According to GGA-PBEsol, Gd incorporated on the Zr sublattice (Gd_{Zr}) in K2NiF4-type Ba₂ZrO₄ (1 in every 5 substituted) has a net spin moment of the cell of 6 μB and a largest spin moment on one atom of 6.499 μB.

According to MS-B86bl, Pd incorporated on the Sb sublattice (Pd_{Sb}) (site 2 of 2) in trigonal GeSb₄Te₇ (1 in every 16 substituted) (remark: doubtful: the moment doesn't fit the electron count, so bands are partly filled on this k-mesh) has a net spin moment of the cell of 1.169 μB and a largest spin moment on one atom of 0.345 μB.

At the r²SCAN level, Fe incorporated on the Al sublattice (Fe_{Al}) in L12 TiAl₃ [Pm3̄m] (1 in every 24 substituted) (remark: doubtful) shows a net spin moment of the cell of 1.961 μB.

According to AM05, H incorporated on the O sublattice (H_{O}) (site 1 of 4) in Mg₂SiO₄ [Cmc2₁] (1 in every 24 substituted) has a net spin moment of the cell of 0.999 μB and a largest spin moment on one atom of 0.121 μB.

According to r²SCAN, a neutral U vacancy (V_{U}) in Cs₂U₂O₇ [C2/m] (simulation box of 33 atoms) (remark: doubtful) has a net spin moment of the cell of 2 μB.

At the optB86b-vdW level, As incorporated on the S sublattice (As_{S}) in SiSSe [C2/m] (25% As-doped) shows a net spin moment of the cell of 1 μB and a largest spin moment on one atom of 0.332 μB.

According to r2SCAN-L, a neutral Ge vacancy in TiGeO4 [I41md] (48-atom cell) (remark: doubtful: the moment doesn't fit the electron count, so bands are partly filled on this k-mesh) has a net spin moment of the cell of 2.889 μB and a largest spin moment on one atom of 0.659 μB.

At the PBEsol+D3 level, Se incorporated on the Br sublattice (Se_{Br}) in SiS2-type BeBr₂ (12.5% Se-doped) shows a net spin moment of the cell of 1 μB and a largest spin moment on one atom of 0.341 μB.

According to GGA-PBEsol, Fe substituting for Co in C15 TiCo2 [Fd-3m] (1 in 16) (remark: doubtful) has a net spin moment of the cell of 1.21 μB.

According to r²SCAN, Pd incorporated on the Ni sublattice (Pd_{Ni}) in wolframite NiWO₄ (12.5% Pd-doped) (remark: not the ground state) has a net spin moment of the cell of 12 μB and a largest spin moment on one atom of 1.676 μB.

At the r2SCAN0 level, Sn incorporated on the Te sublattice (Sn_{Te}) in B3 BeTe (1 in every 27 substituted) shows a net spin moment of the cell of 2 μB and a largest spin moment on one atom of 0.536 μB.

At the PBEsol+SOC level, S incorporated on the I sublattice (S_{I}) in CsMgI₃ [P6₃/mmc] (1 in every 18 substituted) shows a net spin moment of the cell of 0.970 μB, a largest spin moment on one atom of 0.404 μB and a largest orbital moment on one atom, in size of 0.016 μB.

According to r²SCAN, Mo substituting for Nb in Sr2AlNbO6 [Fm-3m] (1 in 4) has a net spin moment of the cell of 1 μB and a largest spin moment on one atom of 0.613 μB.

According to optB88-vdW, P incorporated on the O sublattice (P_{O}) (2-fold site) in cubic In₂Ge₂O₇ (1 in every 28 substituted) (remark: doubtful) has a net spin moment of the cell of 0.111 μB and a largest spin moment on one atom of 0.028 μB.

At the r2SCAN+rVV10 level, Rh substituting for Os in Li4OsH6 [R-3c] (1 in 4) (remark: doubtful) shows a net spin moment of the cell of 0.407 μB and a largest spin moment on one atom of 0.123 μB.

At the r²SCAN level, Au incorporated on the Cd sublattice (Au_{Cd}) in TlCdZrF₇ [Cmcm] (1 in every 4 substituted) shows a net spin moment of the cell of 1 μB and a largest spin moment on one atom of 0.650 μB.

According to AM05, Rh on a lattice site (Rh_{Ge}) in Ge [P3̄m1] (1 in every 36 substituted) (remark: doubtful) has a net spin moment of the cell of 0.228 μB and a largest spin moment on one atom of 0.054 μB.

At the r²SCAN level, Mn incorporated on the Si sublattice (Mn_{Si}) in CdSiP₂ [I4̄2d] (1 in every 10 substituted) shows a net spin moment of the cell of 3 μB and a largest spin moment on one atom of 3.377 μB.

According to r²SCAN, N incorporated on the S sublattice (N_{S}) in RbTlS [P3m1] (1 in every 9 substituted) has a net spin moment of the cell of 1 μB.

According to N12, Mo substituting for P (site 2 of 2) in CaP2N4 [Cc] (1 in 8) has a net spin moment of the cell of 1 μB.

According to TM, Mg substituting for In (site 1 of 2) in ZnIn2GeO6 [R3] (1 in 8) has a net spin moment of the cell of 0.999 μB and a largest spin moment on one atom of 0.051 μB.

According to r2SCAN+SOC, Ru incorporated on the Al sublattice (Ru_{Al}) in B2 RhAl (6.25% Ru-doped) (remark: doubtful) has a net spin moment of the cell of 3.491 μB and a largest spin moment on one atom of 2.134 μB.

At the TM level, Re incorporated on the Sb sublattice (Re_{Sb}) in alpha-Sb₂Te₃ (1 in every 14 substituted) shows a net spin moment of the cell of 1.927 μB and a largest spin moment on one atom of 1.105 μB.

According to r²SCAN, a neutral Fe-on-I antisite in K2FeO6I [Fm-3m] (40-atom cell) (remark: not the ground state) has a net spin moment of the cell of 25 μB and a largest spin moment on one atom of 4.051 μB.

According to TASK, W incorporated on the Cd sublattice (W_{Cd}) in zinc blende CdTe [F4̄3m] (1 in every 16 substituted) (remark: doubtful) has a net spin moment of the cell of 4 μB and a largest spin moment on one atom of 2.528 μB.

According to HSE06, As incorporated on the Se sublattice (As_{Se}) (next to 2 Cd and 4 Mg) in Mg₂Cd₄S₃Se₃ [P2/m] (1 in every 6 substituted) (remark: doubtful) has a net spin moment of the cell of 0.000 μB and a largest spin moment on one atom of 0.000 μB.

At the r2SCAN0 level, Si incorporated on the Zn sublattice (Si_{Zn}) in chalcopyrite-type ZnSnSb₂ (1 in every 8 substituted) (remark: doubtful) shows a net spin moment of the cell of 0.000 μB.

According to PBE0, As incorporated on the Te sublattice (As_{Te}) in ordered In₀.₅Ga₀.₅S₀.₅Te₀.₅ [P6̄m2] (1 in every 8 substituted) (remark: doubtful) has a net spin moment of the cell of 0.000 μB and a largest spin moment on one atom of 0.100 μB.

At the LDA level, I substituting for Se in a sheet of VSe2 (1 in 24) (remark: doubtful: the moment doesn't fit the electron count, so bands are partly filled on this k-mesh) shows a net spin moment of the cell of 6.898 μB and a largest spin moment on one atom of 0.622 μB.

According to LDA, Nb incorporated on the Ag sublattice (Nb_{Ag}) in 2H-AgAlO₂ (1 in every 8 substituted) (remark: doubtful) has a net spin moment of the cell of 0.428 μB and a largest spin moment on one atom of 0.087 μB.

At the GGA-PBEsol level, a neutral Cl self-interstitial (Clᵢ) in Li₆PO₅Cl [F4̄3m] (simulation box of 52 atoms) shows a net spin moment of the cell of 1 μB and a largest spin moment on one atom of 0.376 μB.

At the vdW-DF2 level, Ge incorporated on the O sublattice (Ge_{O}) (site 2 of 2) in SrNi₄O₈ [R3̄m] (1 in every 16 substituted) (remark: doubtful: the moment doesn't fit the electron count, so bands are partly filled on this k-mesh) shows a net spin moment of the cell of 3.45 μB and a largest spin moment on one atom of 0.880 μB.